DFT results

When TiCoNi2 (space group Cmcm, No. 63) is calculated with r2SCAN, the volume is 11.4 Å³ per atom.

We ran optB86b-vdW on Li(NH3)Cl (space group P21, No. 4) and found that its volumetric mass density is 1.40 g/cm^3 and its formation energy with respect to competing phases is -25 meV atom⁻¹.

We ran r²SCAN+rVV10 on SbO2F (space group Pnnm, No. 58) and found that its volumetric mass density is 5.80 g/cm^3 and its E_coh per atom is 4.10 eV per atom.

When Cd3AsI3 (space group Cmc21, No. 36) is calculated with PBE, the volumetric mass density is 4.72 g/cm^3, the formation energy with respect to competing phases is 5 meV atom⁻¹ and the E_coh per atom is 1.76 eV per atom.

When RbLiBa2SCl4 (space group I4/mcm, No. 140) is calculated with r2SCAN, the formation energy from the elements is -2.42 eV per atom.

We ran r2SCAN on K4P2O7 (space group P63/mmc) and found that its magnetic moment is 0.00 μ_B/atom.

We ran r2SCAN on LiRuGa2 (space group Fm-3m, No. 225) and found that its magnetic moment is 0.00 μ_B/atom.

We ran r²SCAN+U on RbCoO2 (space group Ama2, No. 40) and found that its largest site-resolved magnetic moment is 2.68 Bohr magnetons, its volume magnetization μ_0M is 0.00 T and its ferromagnetic stabilization energy relative to the lowest competing magnetic order is -302 meV per magnetic atom.

When SrLa2Hg6 (space group P6/mmm, No. 191) is calculated with r2SCAN, the formation energy from the elements is -0.57 eV per atom.

When Nb2Co2GaSb (space group P-4m2, No. 115) is calculated with HSE06, the computed lowest direct bandgap is 0.81 eV.

When CsBaPdS7 (space group Cm, No. 8) is calculated with r²SCAN+rVV10, the computed bandgap is 1.21 eV.

When Ag2CuAsS4 (space group Pmn21) is calculated with r2SCAN, the volumetric mass density is 4.79 g/cm^3, the formation energy with respect to competing phases is 26 meV atom⁻¹ and the E_coh per atom is 3.21 eV per atom.